First-principles data

vdW-DF gives neutral antisite vanadium on the W sublattice in ZrV4W (space group F-43m, #216) (24-atom host supercell, chemical potentials taken from the elemental phases) (remark: doubtful: it includes the strain energy of another functional's geometry) a ΔE_f of 0.62 eV.
PBEsol gives Mo12RhPb3 (space group Fm-3, #202) a DOS within ~0.4 eV of E_F of 0.759 states/eV per atom and an enthalpy of mixing ΔH_mix from the Pm-3n end members Mo3Rh and Mo3Pb of 0.070 meV per atom.
r2SCAN gives Ta3Mo4Cr (space group P4/mmm) a ΔH_f of -0.07 eV per atom.
HISS gives a (110)-oriented surface of ZrAu2Ga (space group Fm-3m, #225) (7.0 Å thick) a calculated energy gap of 0.00 eV.
HSE06 gives a (001)-oriented surface of AmI2 (space group P2_1/c, #14) (11.4 Å thick) a calculated energy gap of 2.33 eV.
r2SCAN+D3(BJ) gives the (010) surface of MgPd6Zn5 (space group Cmmm) (18.4 Å film) a work function Φ of 4.43 eV.
PBEsol predicts that TiTaMo2 (space group P4mm, #99) has a ΔH_f of -0.09 eV per atom.
r2SCAN+SOC predicts that a (110)-oriented surface of InGaAsSb (space group P4mm, #99) (16.1 Å thick) has a work function Φ of 4.33 eV.